HSE06 predicts that Ge(Mo)⁰ in MoGeO4 (#109) (simulation box of 24 atoms) has an electronic density of states near the Fermi level (within about 0.4 eV) of 0.006 states/eV per atom, a net spin magnetic moment per cell of 6 Bohr magnetons and a max. atomic spin moment m_s of 1.308 Bohr magnetons.
r²SCAN+SOC gives the (100) surface of Cu3Pt4 (#139) (6.8 Å thick film) a vacuum work function of 4.82 eV.
LDA predicts that K(i)⁰ in KMnF4 (potassium tetrafluoromanganate(III)) (#14) (simulation box of 24 atoms) has a net spin magnetic moment per cell of 17 Bohr magnetons and a max. atomic spin moment m_s of 4.079 Bohr magnetons.
LDA predicts that the (001) surface of PdBa2O3 (#71) (13.2 Å thick film) (remark: doubtful: it includes the strain energy of another functional's geometry) has a specific surface energy of 0.63 J/m^2.
WC predicts that the (010) surface of Ti6O (#65) (4.1 Å thick film) has an electronic density of states near the Fermi level (within about 0.2 eV) of 1.915 states/eV per atom.
HSE06 predicts that Cr(Cu) (site 1 of 2) in monoclinic Cu2SiS3 (doped with 8.33% chromium) has a unit-cell parameter a of 6.371 Å, a b-axis lattice constant of 11.29 Å, a unit-cell edge length c of 6.298 Å, a doped-site bond distance d_avg, averaged over the 4 nearest neighbours of 2.437 Å and a relative variation of the volume per atom of 1.104 %.
r²SCAN+D3(BJ)-ATM gives the (001) surface of LaSeO3F (#11) (13.4 Å thick film) a specific surface energy of 0.66 J/m^2.
DD-r²SCANH gives Bi2CsBr7 (#2) a calculated widest band gap in the vicinity of the Fermi level of 4.771 eV and a calculated E_LUMO − E_HOMO of 4.771 eV.
r²SCAN+rVV10 predicts that Sc4Se4TeS (#12) has a cell volume per atom of 24.8 Å³/atom.
PBEsol predicts that C(B) in Ni6IrCa3B2 (#12) (1-in-6 replacement) has an energy of substitution of 0.79 eV.
r2SCAN predicts that Cd(Au) in CuAu (#221) (1-in-16 replacement) has an electronic density of states near the Fermi level (within about 0.4 eV) of 0.271 states/eV per atom.
HSEsol gives the (110) surface of La5Ca (#123) (10.3 Å thick film) a calculated band gap E_g of 0.00 eV.
PBEsol gives Zr5InN4 (#12) a formation enthalpy of -1.02 eV/atom.
r2SCAN predicts that the (001) surface of SnRuCe (#12) (4.8 Å thick film) has an average nearest-neighbor distance ⟨d_NN⟩ of 2.317 Å, an extent of the slab's atomic coordinates along the surface normal of 2.684 Å and a separation of the closest pair of atoms of 2.149 Å.
r2SCAN predicts that Zn4Mg4SeTe7 (#25) has a cell volume per atom of 30.3 Å³/atom.
HISS predicts that a neutral F vacancy in LiCaGaF6 (P312) (27-atom cell) has a calculated widest band gap in the vicinity of the Fermi level of 5.659 eV, a calculated E_LUMO − E_HOMO of 2.505 eV, a net spin magnetic moment per cell of 1 Bohr magnetons and a max. atomic spin moment m_s of 0.175 Bohr magnetons.